Computed values

SiCl$_3$CH$_3$ on the Si-terminated (110) surface of Mo$_3$Si by rev-vdW-DF2 => intramolecular C–H bond length of the adsorbed species 1.10 angstrom, intramolecular C–Si bond length of the adsorbed species 1.84 angstrom, longest Si–Cl bond in the adsorbed species 2.08 angstrom